Simulation summary

Compound; Space group; Case; Functional; Remark; ΔEf [eV/atom]
MgCo6Ge6; P6/mmm; -; DFT-PBE; -; -0.23
Pr2Fe2Co3Cu2; R-3m; -; DFT-PBE; -; 0.01
W4S5Se3; P1; -; LAK; doubtful: it includes the strain energy of another functional's geometry; -0.71
Pd4SiGe; P-6m2; -; DFT-PBEsol; -; -0.50
CaZrC4; P-1; P-1 ordering, 50% unlike pairs; PET-OMat-S (machine-learned potential); -; -0.07
LiSc; P4mm; -; DFT-PBE; doubtful: it includes the strain energy of another functional's geometry; 0.11
Mn2Ag4GaPb; R-3m; -; SCAN; doubtful: it includes the strain energy of another functional's geometry; 0.10
ZnAl2GeN4; Pm; -; DFT-PBE; doubtful: it includes the strain energy of another functional's geometry; -0.70